According to rev-vdW-DF2, an ordered monolayer of the alkyne C20H38 (R-C≡CH → RCC* + ½ H2, R = octadecyl) on unmodified platinum (111) (5 molecules per square nanometre, with 1 in the computational cell) (remark: this kind of calculation missed its lab check; such changes were mostly too negative) has a change in work function on coating of -2.03 eV.
At the optB88-vdW on rev-vdW-DF2 geometries level, an ordered monolayer of the carboxylic acid C8H8O2 (R-COOH → RCOO* + ½ H2, R = benzyl) on unmodified rhodium (111) (3.22 molecules per square nanometre, with 1 in the computational cell) (remark: this kind of calculation missed its lab check; such changes were mostly too negative; noisy by about 0.05 eV) shows a change in work function on coating of -1.16 eV.
At the rev-vdW-DF2 level, an ordered monolayer of the thiol C12H10S (R-SH → RS* + H*, R = biphenyl-4-yl, H* on a surface anion) on clean AlN(10-10) surface (3.24 molecules per square nanometre, with 1 in the computational cell) (remark: this kind of calculation missed its lab check; such changes were mostly too negative) shows a change in work function on coating (the step in the vacuum level, with no band bending) of -0.48 eV.
At the rev-vdW-DF2 level, an ordered monolayer of the alkyne C14H26 (R-C≡CH → RCC* + ½ H2, R = dodecyl) on bare Ni(111) (5.5 molecules per nm², 2 per cell) (remark: this kind of calculation missed its lab check; such changes were mostly too negative) shows a change in work function on coating of -1.53 eV.
At the rev-vdW-DF2 level, an ordered monolayer of the carboxylic acid C12H25NO2 (R-COOH → RCOO* + H*, R = 11-aminoundecyl, H* on a surface anion) on pristine m-ZrO2(-111) (4.51 molecules per square nanometre, with 2 in the computational cell) (remark: this kind of calculation missed its lab check; such changes were mostly too negative) shows a change in work function on coating (the step in the vacuum level, with no band bending) of -1.94 eV.
According to optB88-vdW on rev-vdW-DF2 geometries, an ordered monolayer of the thiol C6HF5S (R-SH → RS* + ½ H2, R = pentafluorophenyl) on bare Al(111) (4.15 molecules per nm², 2 per cell) (remark: this kind of calculation missed its lab check; such changes were mostly too negative; noisy by about 0.05 eV; a thicker slab binds a little more weakly) has a change in work function on coating of 1.17 eV.
According to r2SCAN+rVV10 on rev-vdW-DF2 geometries, an ordered monolayer of the carboxylic acid C13H10O2 (R-COOH → RCOO* + H*, R = biphenyl-4-yl, H* on a surface anion) on clean GaN(10-10) surface (4.06 molecules per square nanometre, with 2 in the computational cell) (remark: this kind of calculation missed its lab check; such changes were mostly too negative) has a change in work function on coating (the step in the vacuum level, with no band bending) of -1.29 eV.